Cs4KF5 (C2/m) was studied in PBEsol (remark: doubtful), where its hole eff. mass (directional harmonic avg.) equals 3.323 m₀.
Within PBEsol, CsKSnCl6 (P4/nmm) (remark: doubtful) is found to have a hole eff. mass (directional harmonic avg.) of 1.620 m₀.